Simulation summary

a-FeCoMoB (atomic ratio Fe:Co:Mo:B = 55:22:10:13) was studied in r²SCAN (remark: a learned potential made the glass), where its harmonic heat capacity (500 K) equals 0.435 J/(g K) and its harmonic heat capacity (600 K) equals 0.442 J/(g K). amorphous Ta74Al16Zr10 oxide was studied in r2SCAN+rVV10 (remark: a learned potential made the glass), where its harmonic heat capacity (100 K) equals 0.136 J/(g K), its harmonic heat capacity (150 K) equals 0.202 J/(g K), its harmonic heat capacity (200 K) equals 0.254 J/(g K), its harmonic heat capacity (250 K) equals 0.294 J/(g K), its harmonic heat capacity (300 K) equals 0.324 J/(g K) and its harmonic heat capacity (400 K) equals 0.364 J/(g K). Within r²SCAN, amorphous Ni63Ti21P16 (remark: a learned potential made the glass) is found to have a harmonic heat capacity (500 K) of 0.463 J/(g K) and a harmonic heat capacity (600 K) of 0.468 J/(g K). melt-quenched amorphous B2O3 was studied in r2SCAN+rVV10 (remark: a learned potential made the glass), where its harmonic heat capacity (500 K) equals 1.24 J/(g K) and its harmonic heat capacity (600 K) equals 1.36 J/(g K). Within r2SCAN+rVV10, amorphous Si31Al23Sr23Zr23 oxynitride with 44% N (remark: a learned potential made the glass) is found to have a harmonic heat capacity (500 K) of 0.650 J/(g K) and a harmonic heat capacity (600 K) of 0.680 J/(g K). Within r2SCAN+rVV10, amorphous Al78Ta14Zr8 oxide (remark: a learned potential made the glass) is found to have a harmonic heat capacity (500 K) of 0.701 J/(g K) and a harmonic heat capacity (600 K) of 0.735 J/(g K). amorphous La53Al41Zr6 oxide was studied in r2SCAN+rVV10 (remark: a learned potential made the glass), where its harmonic heat capacity (500 K) equals 0.491 J/(g K) and its harmonic heat capacity (600 K) equals 0.508 J/(g K). Within r2SCAN+rVV10, melt-quenched amorphous La–Hf–Si–O (26 at.% La, 6.8 at.% Hf, 4.9 at.% Si and 62.3 at.% O) (remark: a learned potential made the glass) is found to have a harmonic heat capacity (500 K) of 0.382 J/(g K) and a harmonic heat capacity (600 K) of 0.392 J/(g K). Within r2SCAN+rVV10, melt-quenched amorphous Si–La–Ti–O (19.1 at.% Si, 8.7 at.% La, 7 at.% Ti and 65.2 at.% O) (remark: a learned potential made the glass) is found to have a harmonic heat capacity (500 K) of 0.667 J/(g K) and a harmonic heat capacity (600 K) of 0.701 J/(g K). Within r2SCAN+rVV10, melt-quenched amorphous SbTeSe (atomic ratio Sb:Te:Se = 37:55:8) (remark: a learned potential made the glass) is found to have a harmonic heat capacity (500 K) of 0.204 J/(g K) and a harmonic heat capacity (600 K) of 0.204 J/(g K). Within r²SCAN, a-WTiAl (atomic ratio W:Ti:Al = 68:17:15) (remark: a learned potential made the glass; some cells are partly ordered) is found to have a harmonic heat capacity (100 K) of 0.113 J/(g K), a harmonic heat capacity (150 K) of 0.142 J/(g K), a harmonic heat capacity (200 K) of 0.156 J/(g K), a harmonic heat capacity (250 K) of 0.164 J/(g K), a harmonic heat capacity (300 K) of 0.169 J/(g K) and a harmonic heat capacity (400 K) of 0.175 J/(g K). a-FeZrB (atomic ratio Fe:Zr:B = 63:15:22) was studied in r²SCAN (remark: a learned potential made the glass), where its harmonic heat capacity (500 K) equals 0.459 J/(g K) and its harmonic heat capacity (600 K) equals 0.467 J/(g K). Within r2SCAN+rVV10, melt-quenched amorphous GeAsSe (atomic ratio Ge:As:Se = 38:21:41) (remark: a learned potential made the glass) is found to have a harmonic heat capacity (500 K) of 0.323 J/(g K) and a harmonic heat capacity (600 K) of 0.325 J/(g K). Within r2SCAN+rVV10, amorphous Si57B31Al12 oxynitride with 57% N (remark: a learned potential made the glass) is found to have a harmonic heat capacity (100 K) of 0.203 J/(g K), a harmonic heat capacity (150 K) of 0.361 J/(g K), a harmonic heat capacity (200 K) of 0.506 J/(g K), a harmonic heat capacity (250 K) of 0.634 J/(g K), a harmonic heat capacity (300 K) of 0.745 J/(g K) and a harmonic heat capacity (400 K) of 0.916 J/(g K). Within r2SCAN+rVV10, amorphous Sb16S84 (remark: a learned potential made the glass) is found to have a harmonic heat capacity (500 K) of 0.514 J/(g K) and a harmonic heat capacity (600 K) of 0.521 J/(g K). melt-quenched amorphous SiN:H (45 at.% Si, 27 at.% N and 28 at.% H, mass density 1.981 g cm⁻³) was studied in r2SCAN+rVV10 (remark: a learned potential made the glass), where its harmonic heat capacity (100 K) equals 0.271 J/(g K), its harmonic heat capacity (150 K) equals 0.443 J/(g K), its harmonic heat capacity (200 K) equals 0.596 J/(g K), its harmonic heat capacity (250 K) equals 0.726 J/(g K), its harmonic heat capacity (300 K) equals 0.833 J/(g K) and its harmonic heat capacity (400 K) equals 0.993 J/(g K).